At the ωB97M-V/SMD//B3LYP-D4 level, Ga–O bond cleavage in the gallium silicate cluster model [Ga(OH)3–OSi(OH)3]⁻ by aqueous H3PO4 (3 further explicit waters, etchant at 1 mol/L, a path on which the metal first binds the new group) (remark: this method missed its lab check; no saddle was found, so a constrained structure stands in for it; includes the metal's uptake of water; the metal may hold too few waters; forms with a further bridge, which can be much lower, were left out) shows a relative electronic energy of TS3 (Ga-O scission, separated reactants set to zero) of -90.2 kJ mol⁻¹.

At the ωB97M-V/SMD//B3LYP-D4 level, the W–O bond-breaking reaction of WO2(OH)-OWO2OH (WO3 cluster model) in water with NH2OH as the O-nucleophile (3 further explicit waters, etchant at 1 mol/L, a path on which the metal first binds the new group) (remark: this method missed its lab check; no saddle was found, so a constrained structure stands in for it; includes the metal's uptake of water; the metal may hold too few waters; forms with a further bridge, which can be much lower, were left out) shows a relative electronic energy of TS3 (W-O scission, separated reactants set to zero) of -77.4 kJ mol⁻¹.

According to ωB97M-V/SMD//B3LYP-D4, the breaking of the Si-O bond in a cluster model of SiO2, Si(OSiH3)2(OH)-OSiH3, by H3PO4 with H3O⁺ participation in the aqueous phase (3 further explicit waters, etchant at 1 mol/L, its parts already together, associative path) (remark: this method missed its lab check) has a relative electronic energy of TS3 (Si-O scission, separated reactants set to zero) of -10.7 kJ mol⁻¹ and an electronic energy ΔE of the product complex referenced to the free reactants of -37.1 kJ mol⁻¹.

According to ωB97M-V/SMD//B3LYP-D4, the H3O⁺-promoted hydrolysis of the Si–N bond of the Si3N4 model cluster SiF3-NH2 in water (3 further explicit waters, etchant at 1 mol/L, associative path) (remark: this method missed its lab check; a structure keeps a stray imaginary mode; probably too high, as the hydronium must stay beside the bond) has an electronic energy of the hydrogen-transfer transition state (TS3) referenced to the infinitely separated reactants of -76.2 kJ mol⁻¹.

According to ωB97M-V/SMD//B3LYP-D4, cleavage of the Si–O bond in Si(CH3)(OH)2-OH, a molecular model of low-k organosilicate glass, by the HF2⁻ ion in water (3 further explicit waters, etchant at 1 mol/L, associative path) (remark: this method missed its lab check) has a relative electronic energy of TS3 (Si-O scission, separated reactants set to zero) of -33.2 kJ mol⁻¹ and an electronic energy ΔE of the product complex referenced to the free reactants of -65.9 kJ mol⁻¹.